Computed values

Task: estimate the PBEsol, Reuss's bound at 300 K result for Hf4In3 [P6/mmm].
Answer: Reuss-averaged bulk modulus at 300 K (PBEsol) 110 GPa

Task: estimate the PBEsol, Reuss's bound at 300 K result for SrCd2Si2 [I4/mmm].
Answer: Reuss-averaged bulk modulus at 300 K (PBEsol) 57 GPa